DFT results

r²SCAN run on SnAg2BeTe3Se (#1) finished: volume = 28.8 Å³ per atom
HSE12 run on BeMgSi2P4 (#82) finished: volume = 18.5 Å³ per atom
LDA run on Ga6CuZn2Ti3 (#12) finished: volume = 14.0 Å³ per atom
PET-OMAD-S (machine-learned potential) run on Hf3ScN (Cmcm) finished: volume = 17.9 Å³ per atom
optB86b-vdW run on V2Al3 (C2/m) finished: volume = 14.4 Å³ per atom
r²SCAN run on RuCeBa2O6 (#225) finished: volume = 15.0 Å³ per atom
GGA-PBEsol run on Sr4O2IBr3 (#8) finished: volume = 27.6 Å³ per atom
LDA run on ZnMgSeS (#1), -2.4% isotropic strain within the (001) plane finished: volume = 21.0 Å³ per atom